Simulation summary

Experiment gives FeSb2 (Pnnm) a density of 8.27 g/cm³ (marcasite, from X-ray cell). With DFT-r2SCAN, we obtain for iron antimonide (FeSb₂) (space group #58) a mass density of 7.85 g/cc, an atomisation energy per atom of 3.16 eV/atom and a D(EF) of 0.39 per eV per atom.

Calculations on intermetallic Ir₂Ga (space group #6) with DFT-r2SCAN yield a mass density of 17.86 g/cc, a formation energy ΔEcp relative to the most competing phases of 38 meV atom⁻¹, an atomisation energy per atom of 5.95 eV/atom and a D(EF) of 0.45 per eV per atom.

With DFT-r2SCAN, we obtain for scandium nickel silicide (Sc₃Ni₂Si₃) (space group #63) a mass density of 4.48 g/cc, a formation energy ΔEcp relative to the most competing phases of -4 meV atom⁻¹, an atomisation energy per atom of 5.32 eV/atom and a D(EF) of 0.31 per eV per atom.

With DFT-r2SCAN, we obtain for Ti₉C₂O₄ (space group #165) a mass density of 5.06 g/cc, a formation energy ΔEcp relative to the most competing phases of 66 meV atom⁻¹, an atomisation energy per atom of 6.39 eV/atom and a D(EF) of 0.45 per eV per atom.

Calculations on cerium oxide (Ce₃O) (space group #182) with DFT-r2SCAN yield a mass density of 7.23 g/cc, a formation energy ΔEcp relative to the most competing phases of 144 meV atom⁻¹, an atomisation energy per atom of 5.09 eV/atom and a D(EF) of 1.72 per eV per atom.

Calculations on ThCu4Au (space group F-43m) with DFT-r2SCAN yield a mass density of 12.11 g/cc, a formation energy ΔEcp relative to the most competing phases of -10 meV atom⁻¹, an atomisation energy per atom of 4.46 eV/atom and a D(EF) of 0.51 per eV per atom.

Calculations on titanium niobium gallium germanide (TiNbGaGe₃) (space group #5) with DFT-r2SCAN yield a mass density of 7.39 g/cc, a formation energy ΔEcp relative to the most competing phases of 39 meV atom⁻¹, an atomisation energy per atom of 4.64 eV/atom and a D(EF) of 0.32 per eV per atom.

With r2SCAN+rVV10, we obtain for Be(HCO₃)₂ (space group #20) a mass density of 2.07 g/cc, a formation energy ΔEcp relative to the most competing phases of 14 meV atom⁻¹ and an atomisation energy per atom of 5.32 eV/atom.